DFT results

Within scalar-relativistic r2SCAN, a free pair of neutral aluminum and cadmium atoms (most stable electronic state found, plus sign indicates excess positive charge on the Cd side) is found to have a dipole moment at a separation of 1.1 Å of -0.04 D, a dipole moment at a separation of 1.2 Å of -0.04 D, a dipole moment at a separation of 1.3 Å of -0.01 D, a dipole moment at a separation of 1.4 Å of 0.05 D, a dipole moment at a separation of 1.5 Å of 0.15 D and a dipole moment at a separation of 1.6 Å of 0.19 D.

Within ωB97M-V without VV10//ωB97X-D3(BJ), gaseous SnMe(OH)3 (name: trihydroxo(methyl)tin) is found to have a permanent dipole moment (PDM) of 0.46 D.

gaseous Zr(C6H10NO2)2(OtBu)2 (C6H10NO2 has SMILES CC([O-])=CC(=O)N(C)C) (from the crystal with space group C2/c, 2 formula units per primitive cell, hypothetical packing copied from the Ti analogue) was studied in rev-vdW-DF2, where its magnitude of the molecular dipole equals 8.58 D, its harmonic frequency of the softest vibrational mode equals 12 cm^-1 and its mean Zr–O bond distance equals 2.101 Å.

gaseous AgMe (name: methylsilver) was studied in ωB97M-V without VV10//ωB97X-D3(BJ), where its permanent dipole moment (PDM) equals 2.61 D.

Within ωB97M-V without VV10//ωB97X-D3(BJ), gaseous Te(iPr) (name: isopropyltellurium) (remark: a structure keeps a stray imaginary mode) is found to have a permanent dipole moment (PDM) of 1.59 D.

gaseous ZnH(SiMe3) (name: hydrido(trimethylsilyl)zinc) was studied in ωB97M-V without VV10//ωB97X-D3(BJ), where its permanent dipole moment (PDM) equals 0.96 D.

gaseous In(PH3) (name: (phosphine)indium) was studied in ωB97M-V without VV10//ωB97X-D3(BJ), where its permanent dipole moment (PDM) equals 1.97 D.

Within ωB97X-D3(BJ), gaseous PtH(CH3)2(cod)(OH) (cod: 1,5-cyclooctadiene) is found to have an electric dipole magnitude of 3.84 D.